Calculated properties

## Ti4Cr2Ge5 [Ibam], neutral Ti vacancy, site 8j at 0.24 0.44 0, Ti-rich
DFT (r2SCAN) results
unrelaxed formation energy: 2.48 eV
change of net moment: 0.0 μB

## paramontroseite VO2(101), terminated by O over VO
DFT (r2SCAN) results
work function: 6.04 eV
lab value: VO2 (P21/c): work function 4.81 eV

## In(TeO3)Br [P21/c]
r2SCAN+rVV10 results
exfoliation energy: 22.9 meV/Å²
exfoliation energy: 47 meV/atom
layer ionisation energy: 7.13 eV
layer electron affinity: 3.34 eV

## ordered Hf0.5Zr0.5O2 [Pc], strontium on the hafnium site, modeled as an ordered alloy
hybrid DFT (HSE06) results
remark: the host may rearrange around Sr_Hf(+2); shallow levels aren't counted
highest stable charge: 2 e